First-principles data

Formula, Space group, System, Theory, Remark, Result
low quartz (silicon(IV) oxide), -, "Cu–N complex (Cu_i–N_O), charge +1, spin 1/2, about C1 symmetry, nucleus: O with 2 Si at 1.63 to 1.64 Å, 2.64 Å from the atom with the most spin", PBEsol on HSE06 geometries, -, isotropic hyperfine parameter a for ¹⁷O -8.85 MHz; anisotropic part b of the ¹⁷O hyperfine interaction (A∥ = a_iso + 2b) -2.73 MHz; ¹⁷O C_Q -4.81 MHz; net unpaired spin inside the atomic Voronoi polyhedron 0.015 electrons
o-hafnium(IV) oxide, Pca21, "vacancy–vacancy complex (VO–VHf), charge -3, spin 1/2, on the O site with 3 Hf at a mean 2.10 Å, about C1 symmetry, nucleus: O with 4 Hf at 2.07 to 2.25 Å, 5.41 Å from the atom with the most spin", HSE, the electron may be partly the host's own, isotropic hyperfine parameter a for ¹⁷O -15.9 MHz; anisotropic part b of the ¹⁷O hyperfine interaction (A∥ = a_iso + 2b) -1.95 MHz; ¹⁷O C_Q -1.27 MHz; η_EFG 0.56; net unpaired spin inside the atomic Voronoi polyhedron 0.014 electrons; net s-electron spin within the atom's projector augmented-wave sphere 0.002 electrons